Simulation summary

With DFT (r2SCAN), we obtain for Al at the Ru(0001)/TiN(111) coincidence interface with N-terminated TiN (substituting on the most open Ru site, one solute atom per 1.01 nm², matched at 16:13 surface cells, rotated by 13.9°, TiN strained by 0.3% and 0.3%) (remark: not checked against measurements; an idealized interface, with no sites tried inside the TiN) a segregation energy from a substitutional site in bulk Ru (negative if bound) of -0.26 eV.

Calculations on an H atom (of a hydroxyl; nearest O at 0.971 and 2.10 Å; its O has Ga at 2.01 Å (which has 5 O), In at 2.21 Å (7 O), In at 2.46 Å (6 O)) at interstitial H (charge -1; as a hydroxyl; nearest metals Ga at 2.7 Å, Zn at 2.7 Å, In at 2.9 Å, In at 2.9 Å and In at 3.1 Å) in a-In–Ga–Zn–O with cation ratio In:Ga:Zn = 2:2:1 with HSE06 on r2SCAN geometries (remark: such values missed their lab check, which had only other elements; a learned potential made the glass; metals trap two of the electrons, and in HSE06 such forms are almost never as stable as charge +1) yield a quadrupole coupling C_Q of ²H of 0.278 MHz and a field-gradient asymmetry η of 0.04.

Calculations on the reaction Mo(cht)(CO)3 → C10H7MoO3* + H* (by C-H scission; Mo(cht)(CO)3 = tricarbonyl(cycloheptatriene)molybdenum) on bare (110) face of tungsten (1.13 nm² cell) with r2SCAN+rVV10 yield a Bader charge of the reacting C atom at the transition state of -0.41 e and a Bader charge of the reacting H atom at the transition state of -0.14 e.

With ωB97X-D3(BJ), we obtain for gaseous Ni(NMe2)2⁻ (doublet, anion of: bis(dimethylamido)nickel) a Ni-N distance (center to ligand) of 1.845 Å and a N-Ni-N angle of 180 degrees.

Calculations on the gas-phase reaction VO2F⁻ → VO2 + F⁻ with ωB97M-V//ωB97X-D3(BJ) (remark: not checked against measurements; unsure, as CCSD(T) disagrees) yield a dissociation energy at 0 K of 5.15 eV.

With HISS, we obtain for carbon substituting for oxygen in m-hafnium(IV) oxide (on the O site with 3 Hf neighbours at a mean 2.08 Å, net spin 0 μB at charge +4 and 1 μB at charge +3, in a metastable form at charge +3) (remark: it has rearranged away from the named sites; such values missed their lab check) an emission width at 0 K (electron capture at charge +4) of 0.52 eV.

Calculations on BH3 adsorbed on the clean Si-Co-Si-terminated CoSi2(111) surface (coverage 0.91 per nm², intact) with rev-vdW-DF2 yield a shortest bond from adsorbate H to surface Co of 1.60 Å.

With r2SCAN+rVV10//rev-vdW-DF2, we obtain for the reaction MoO(NH)Cl2* → MoO(HCl)NCl* on Mo/N-terminated β-Mo2N(001) (remark: this method puts whole depositions too far uphill; a bond is so stretched that an adsorbate may be little more than its pieces) a reaction energy (each species adsorbed separately) of 2.23 eV.